With DFT (PBEsol), we obtain for Mo₃Ru [P4/mmm, no. 123] (in the Ta₃Ru lattice) a N(E) within ~0.2 eV of EF of 1.290 states/eV per atom and an average band velocity magnitude at EF of 3.091 10⁵ m/s.

Calculations on Re3SnGe2 [P6/mmm] with DFT (PBEsol) (remark: doubtful) yield a N(E) within ~0.2 eV of EF of 0.830 states/eV per atom.

Calculations on YNi4In [F-43m] with DFT (r2SCAN) yield a N(E) within ~0.2 eV of EF of 0.678 states/eV per atom, a polarization-averaged intraband plasma energy of 3.221 eV and a directionally averaged resistivity–mean free path product of 14.04 10⁻¹⁶ Ω m².

With DFT (r2SCAN), we obtain for AgCuIn₄ [P4/mmm, no. 123] a N(E) within ~0.2 eV of EF of 0.334 states/eV per atom.

Calculations on HfTi₃Zn₂ [P4mm, no. 99] (in the HfTi₃Cu₂ lattice) with DFT (PBEsol) yield a N(E) within ~0.2 eV of EF of 0.973 states/eV per atom, a polarization-averaged intraband plasma energy of 3.788 eV, a basal-plane Drude plasma energy ħω_p of 4.125 eV, a c-axis Drude plasma frequency of 3.004 eV, a directionally averaged resistivity–mean free path product of 10.83 10⁻¹⁶ Ω m² and an ab-plane ρ × λ of 9.152 10⁻¹⁶ Ω m².

Calculations on NbRu₃ [I4/mmm, no. 139] with optB88-vdW yield a N(E) within ~0.2 eV of EF of 1.095 states/eV per atom, an average band velocity magnitude at EF of 4.534 10⁵ m/s and an E − E(P63/mmc) of 49.16 meV per atom.

Calculations on LaCo₄Al₃ [R3̄m, no. 166] (in the LaPt₄Al₃ lattice) with optB88-vdW yield a N(E) within ~0.2 eV of EF of 1.252 states/eV per atom.

Calculations on Sc3Zr [P4/mmm] with DFT (r2SCAN) yield a N(E) within ~0.2 eV of EF of 1.482 states/eV per atom, an average band velocity magnitude at EF of 2.324 10⁵ m/s, a polarization-averaged intraband plasma energy of 3.407 eV, a basal-plane Drude plasma energy ħω_p of 3.639 eV, a c-axis Drude plasma frequency of 2.887 eV and a directionally averaged resistivity–mean free path product of 12.33 10⁻¹⁶ Ω m².

With DFT (r2SCAN), we obtain for Lu₂NBi [P4/nmm, no. 129] (in the La₂NBi lattice) a N(E) within ~0.2 eV of EF of 0.068 states/eV per atom.

Calculations on LaSc₃S₄ [Pm3̄m, no. 221] (biaxial ε∥ = +1.5%, (001) plane) with MS2 yield a N(E) within ~0.2 eV of EF of 0.589 states/eV per atom.

With hybrid DFT (HSE06), we obtain for TlAlO₂ [P6₃/mmc, no. 194] a N(E) within ~0.2 eV of EF of 0.078 states/eV per atom.

Calculations on Cu₃Sn₄ [C2/m, no. 12] ([100]–[010] shear strain: +2.25%) with hybrid DFT (HSE06) yield a N(E) within ~0.2 eV of EF of 0.312 states/eV per atom, an energy relative to the unstrained structure of 0.841 meV per atom and a stress in shear of 0.624 GPa.

Calculations on NiAuSn2 [P-3m1] with AM05 yield a N(E) within ~0.2 eV of EF of 0.449 states/eV per atom and an average band velocity magnitude at EF of 7.350 10⁵ m/s.

With OFR2, we obtain for PbGeTe₄ [I422, no. 97] (biaxial ε∥ = +1%, (001) plane) a N(E) within ~0.2 eV of EF of 0.153 states/eV per atom, an energy relative to the unstrained structure of 1.478 meV per atom and a mean biaxial stress (tension positive) of 0.867 GPa.

Calculations on YTiB₄ [Immm, no. 71] (in the YZrB₄ lattice) with DFT (PBEsol) yield a N(E) within ~0.2 eV of EF of 0.269 states/eV per atom, a polarization-averaged intraband plasma energy of 4.632 eV and a directionally averaged resistivity–mean free path product of 13.20 10⁻¹⁶ Ω m².

Calculations on ScTiPt₂ [P4/mmm, no. 123] (in the ScTiNi₂ lattice) with DFT (LDA) yield a N(E) within ~0.2 eV of EF of 1.019 states/eV per atom and an average band velocity magnitude at EF of 4.332 10⁵ m/s.

Calculations on Ag2CuAl3 [P3m1] with rMS-RPBEl yield a N(E) within ~0.2 eV of EF of 0.289 states/eV per atom.

Calculations on GaAlNSb [P4̄m2, no. 115] with DFT (r2SCAN) yield a N(E) within ~0.2 eV of EF of 0.298 states/eV per atom.

Calculations on NiIr₃ [Pm3̄m, no. 221] with HSE12s (remark: doubtful) yield a N(E) within ~0.2 eV of EF of 0.580 states/eV per atom.

With DFT (r2SCAN), we obtain for NiAg₇ [Fm3̄m, no. 225] a N(E) within ~0.2 eV of EF of 0.279 states/eV per atom.

Calculations on Mg₃InN₃ [P4/mmm, no. 123] with TASK yield a N(E) within ~0.2 eV of EF of 0.356 states/eV per atom.

With DFT (PBEsol), we obtain for HgAl₂PbCl₄ [C2/m, no. 12] a N(E) within ~0.2 eV of EF of 0.233 states/eV per atom.

With DFT (r2SCAN), we obtain for Ca₂RuNiGe₂ [P4̄m2, no. 115] a N(E) within ~0.2 eV of EF of 0.578 states/eV per atom, a polarization-averaged intraband plasma energy of 3.350 eV, a basal-plane Drude plasma energy ħω_p of 3.405 eV, a c-axis Drude plasma frequency of 3.237 eV, a directionally averaged resistivity–mean free path product of 17.93 10⁻¹⁶ Ω m² and an ab-plane ρ × λ of 16.98 10⁻¹⁶ Ω m².

With SG4, we obtain for Ti₂CO [I4₁/amd, no. 141] a N(E) within ~0.2 eV of EF of 0.380 states/eV per atom.

With rVV10, we obtain for TiSnSeTe₃ [P3m1, no. 156] a N(E) within ~0.2 eV of EF of 0.863 states/eV per atom.

With GFN1-xTB (tight binding), we obtain for Si₅C [P3m1, no. 156] (pressure: 4 GPa) a N(E) within ~0.2 eV of EF of 0.059 states/eV per atom.

With DFT (r2SCAN), we obtain for Co₂NiAl [P4/mmm, no. 123] (-3% strain applied along the [110] axis) a N(E) within ~0.2 eV of EF of 0.662 states/eV per atom, an average band velocity magnitude at EF of 2.595 10⁵ m/s, a spin polarization ratio near the Fermi energy of -62.31 %, a maximum site-projected spin moment of 1.691 μB, an energy relative to the unstrained structure of 12.86 meV per atom and a longitudinal stress in uniaxial tension (+) or compression (−) of -12.51 GPa.

Calculations on SrLaPd₂Sb₂ [P3̄m1, no. 164] with vdW-DF yield a N(E) within ~0.2 eV of EF of 0.492 states/eV per atom, a Hill-averaged shear modulus GH of 21.06 GPa, a Young's modulus E in the Hill approximation of 56.42 GPa, an elastic constant C11 of 109.0 GPa, an elastic constant C12 of 77.49 GPa and an elastic constant C13 of 31.23 GPa.

With SOGGA11, we obtain for Hf₃ScAg₄ [I4mm, no. 107] a N(E) within ~0.2 eV of EF of 0.694 states/eV per atom.

With DFT (PBEsol), we obtain for Zn₂GaAl [C2/m, no. 12] (pressure: 16 GPa) a N(E) within ~0.2 eV of EF of 0.275 states/eV per atom and an average band velocity magnitude at EF of 13.90 10⁵ m/s.

Calculations on NiCo₂Al₃ [P4/mmm, no. 123] with DFT (PBEsol) yield a N(E) within ~0.2 eV of EF of 0.594 states/eV per atom.

Calculations on CaCu₄As₂ [R3̄m, no. 166] ([0001]–[11̄00] shear strain: +6.75%) with DFT (r2SCAN) yield a N(E) within ~0.2 eV of EF of 0.178 states/eV per atom, an energy relative to the unstrained structure of 5.240 meV per atom and a stress in shear of 1.604 GPa.